Calculated properties

Task: estimate the r2SCAN result for the (111) MoW2Ta surface [Pmma].
Answer: E_vac − EF 4.5 eV

Q: What does r2SCAN give for the (311) Ta3TiSi2 surface [Cmmm]?
A: The E_vac − EF is 4.4 eV.

Task: estimate the PBEsol result for the (21-30) Ir3Ni2La surface [P6/mmm] (ISPIN = 1).
Answer: E_vac − EF 4.0 eV

Q: What does r2SCAN give for the (0001) Tl2Zr4C3 surface [P-3m1]?
A: The E_vac − EF is 4.4 eV.

Task: estimate the r2SCAN+rVV10 result for the (001) Sn2Se3 surface [C2/m].
Answer: E_vac − EF 4.9 eV

Task: estimate the r2SCAN result for the (101) Ga5CoTm surface [P4/mmm] (ISPIN = 1).
Answer: E_vac − EF 3.7 eV

Q: What does r2SCAN give for the (01-15) IrRu3Y2 surface [R-3m]?
A: The E_vac − EF is 3.8 eV.

Q: What does r2SCAN give for the (10-1) surface of SrCaLaCu2ZnSi3 [C2/m]?
A: The E_vac − EF is 3.5 eV.

Q: What does r2SCAN give for the (001) Hf2CsS4 surface [P21/m]?
A: The E_vac − EF is 1.0 eV.

Q: What does r2SCAN give for the (01-18) Ta4GeC3 surface [R-3m]?
A: The E_vac − EF is 3.7 eV.

Task: estimate the r2SCAN result for the (041) Sn2RuSr surface [Cmcm].
Answer: E_vac − EF 3.4 eV

Task: estimate the r2SCAN result for the (103) Sc3SeS2 surface [Immm].
Answer: E_vac − EF 2.9 eV